At the r2SCAN+rVV10 level, the reaction Si-C + HBr → Si-Br + H-C of one molecule with one Si-C bond in amorphous SiBCN network in which 8% of the atoms are hydrogen (simulation cell Si28B24N54C8H10) (scission of one 1.93 Å bond chosen for its low-lying transition state, with 3 N and 1 C around the attacked silicon and 2 B and 2 Si around the leaving carbon, whose other bonds lie 95°, 112° and 129° from it) (remark: this method missed its lab check on reaction energies; the glass is a bond-switching model; this glass's gap and easiest reactions may be those of defects) shows an energy of the product minus that of the free molecule plus the empty glass of -0.39 eV.